First-principles data

Task: estimate the r²SCAN result for La2Co3Ni in R-3m.
Answer: product of resistivity and electron mean free path along the least favourable axis 25.7 ×10⁻¹⁶ Ω m²

Q: What does r²SCAN give for rhombohedral Cu1 F6 Zn1 in R$\bar{3}$?
A: The product of resistivity and electron mean free path along the least favourable axis is 39.9 ×10⁻¹⁶ Ω m² and the spin polarization of the current is 100 %.

Q: What does r2SCAN with spin–orbit coupling give for triclinic Ag2 Cr2 O7 in P$\bar{1}$?
A: The spin splitting ΔE$_{VB}$ is 0.00 meV, the α (VB spin splitting) is 0.00 eV Å, the spin-splitting energy ΔE (CB) is 0.00 meV and the conduction-band spin-splitting constant α is 0.00 eV Å.

Task: estimate the r²SCAN result for tetragonal Ag2 Cu7 in I4/mmm.
Answer: average net Bader charge per Cu atom 0.01 e and average net Bader charge per Ag atom -0.05 e

Q: What does r²SCAN give for monoclinic Cr2 Na3 Np1 Se6 in C2/m?
A: The atomic volume is 22.8 Å3/atom.

Q: What does r²SCAN give for orthorhombic Cr2 Ge1 N1 in Cmcm?
A: The average Bader volume of Cr is 9.4 Å^3, the average Bader volume of Ge is 17.8 Å^3 and the average Bader volume of N is 10.2 Å^3.

Task: estimate the r2SCAN+U result for triclinic Ca1 Cr1 O3 in P$\bar{1}$.
Answer: opposite-spin valence band edge below the VBM 1.38 eV and onset of opposite-spin states above the bottom of the conduction band 1.72 eV

Q: What does r²SCAN give for tetragonal Nb1 P2 Si2 Ta1 in P4mm?
A: The DOS(E$_F$) (with SOC) is 0.23 per eV per atom and the cohesive energy E$_c$ including the spin-orbit interaction is 5.68 eV per atom.

Task: estimate the r²SCAN result for monoclinic Ga4 Y1 in P2$_1$/m.
Answer: unscreened intraband plasma energy 4.30 eV, minimum unscreened plasma energy over polarizations 2.59 eV, lowest volume plasmon energy E$_p$ 14.17 eV, solar energy absorption of an opaque layer 40 %, daylight transmittance of a 10 nm film 14 % and spectral width of the hyperbolic regime 0.00 eV

Task: estimate the HSE06 result for monoclinic Br6 K2 Na3 Rb1 in C2/m.
Answer: calculated E$_g$ 5.47 eV

Q: What does r²SCAN give for monoclinic F6 Na1 Rb2 Tl1 in C2/m?
A: The rubidium 4p occupation number per atom is 6.0, the VBM-referenced center of mass of the occupied Rb 4p partial DOS is -7.03 eV, the thallium 6s occupation number per atom is 0.6, the VBM-referenced center of mass of the occupied Tl 6s partial DOS is -4.25 eV, the thallium 6p occupation number per atom is 0.6 and the VBM-referenced center of mass of the occupied Tl 6p partial DOS is -2.16 eV.

Task: estimate the r²SCAN result for cubic Pt1 Rh1 Y1 Zn1 in F$\bar{4}$3m.
Answer: average net Bader charge per Y atom 1.70 e, average net Bader charge per Rh atom -0.76 e, average net Bader charge per Pt atom -1.27 e and average net Bader charge per Zn atom 0.33 e

Task: estimate the r²SCAN result for monoclinic Li3 Np2 S6 Ti1 in C2/m.
Answer: average Bader volume of Li 3.9 Å^3, average Bader volume of Np 20.1 Å^3, average Bader volume of Ti 10.5 Å^3 and average Bader volume of S 29.6 Å^3

Task: estimate the r2SCAN+rVV10 shifted to the HSE06 gap result for KAgYCl5 in C2/c.
Answer: n$_∞$ 1.72, clamped-ion dielectric permittivity ε(∞) 2.97, real refractive index (589 nm) 1.75, Δn(λ → ∞) 0.032, birefringence Δn at 589 nm 0.036 and V-number 36

Q: What does r²SCAN give for LaPtZn4 in Pmma?
A: The spectral width of the hyperbolic regime is 0.00 eV and the average imaginary part of the interband relative permittivity (800–2500 nm) is 39.

Task: estimate the HSE06 result for rhombohedral Cs4 H8 Na1 Rb3 in R$\bar{3}$m.
Answer: calculated E$_g$ 2.90 eV

Task: estimate the r²SCAN result for Fe3RuIr12 in P4/mmm.
Answer: formation energy from the elements -0.08 eV per atom

Task: estimate the r²SCAN result for orthorhombic Ir2 Ta1 W1 in Pmma.
Answer: average net Bader charge per Ta atom 1.42 e, average net Bader charge per W atom 0.80 e and average net Bader charge per Ir atom -1.11 e

Q: What does r²SCAN give for Ti5Ge in Cmmm?
A: The atomic volume is 16.6 Å3/atom.

Task: estimate the r²SCAN result for monoclinic In2 Pd8 Y1 in C2/m.
Answer: 450 nm reflectance 50 %, 550 nm reflectance 54 %, 633 nm reflectance 57 % and 650 nm reflectance 58 %

Q: What does r²SCAN give for CdIrF6 in R-3?
A: The bulk/shear modulus ratio is 2.19, the longitudinal elastic wave velocity (v$_l$) is 2.75 km s⁻¹, the transverse wave speed c$_T$ is 1.46 km s⁻¹, the average elastic wave velocity v$_m$ is 1.63 km s⁻¹, the θ$_{Debye}$ is 202 K and the lower limit of lattice thermal conductivity is 0.54 W/m·K.

Task: estimate the r2SCAN+rVV10 result for rhombohedral Gd1 I1 in R$\bar{3}$m.
Answer: Re ε$_r$ at 633 nm wavelength 7.7 and absorptive part ε$_2$ of the complex permittivity for 633 nm light 5.1

Task: estimate the r²SCAN result for rhombohedral Cu8 La1 Mg3 in R3m.
Answer: ε$_2$ at 0.5 eV excluding the intraband (Drude) term 149, ε$_2$ at 0.75 eV excluding the intraband (Drude) term 84, ε$_2$ at 1 eV excluding the intraband (Drude) term 48, ε$_2$ at 1.25 eV excluding the intraband (Drude) term 34, ε$_2$ at 1.5 eV excluding the intraband (Drude) term 21 and ε$_2$ at 2 eV excluding the intraband (Drude) term 13

Task: estimate the r2SCAN+rVV10 shifted to the HSE06 gap result for triclinic C$_{24}$H$_{12}$Br$_2$O$_6$ in P$\bar{1}$.
Answer: direct absorption onset at α = 1 μm⁻¹ 4.57 eV, calculated absorption onset relative to the band gap 0.09 eV, direct absorption onset at α = 10 μm⁻¹ 4.68 eV, direct-transition absorption coefficient α(589 nm) 0.00 per μm and maximum theoretical PV efficiency for a 0.5-micrometer-thick absorber (direct absorption only) 0.0 %